Formula & Space group & Theory & Remark & Enthalpy of mixing ΔH$_{mix}$ from the P21/c end members KAgO$_{2}$ and KAuO$_{2}$ [meV/atom] \\
\hline
K2AgAuO4 & P-1 & r2SCAN & doubtful: it includes the strain energy of another functional's geometry & -0.404 \\